When MoO2Cl2 adsorbed on a full inhibitor layer of HCOOH (bound by HCOOH + OH* → CHO2* + H2O; 4.1 per nm²), less one molecule per cell, on OH-terminated amorphous SiO2 (4.1 OH nm⁻²) (1.45 nm² periodic slab model) is calculated with optB88-vdW//r2SCAN+rVV10 (remark: not checked against measurements; one patch of a glass that a learned potential made; the slab has a lower form), the energy of molecular adsorption, with negative values meaning bound is -1.07 eV.